Calculated properties

With PET-OMAD-S (machine-learned potential), we obtain for orthorhombic Ta<sub>4</sub>Re<sub>2</sub>MoIr (space group Pmmm) (remark: doubtful: the cell and its end members may not have kept one structure) an energy relative to the composition-weighted average of Ta<sub>4</sub>Mo<sub>3</sub>Ir and Ta<sub>4</sub>Re<sub>3</sub>Ir in their Pmmm forms of -13.56 meV per atom. With vdW-DF3-opt1, we obtain for orthorhombic Ta<sub>4</sub>ReMo<sub>2</sub>Ir (space group Pmmm) (remark: doubtful: it includes the strain energy of another functional's geometry) an energy relative to the composition-weighted average of Ta<sub>4</sub>Mo<sub>3</sub>Ir and Ta<sub>4</sub>Re<sub>3</sub>Ir in their Pmmm forms of -36.03 meV per atom.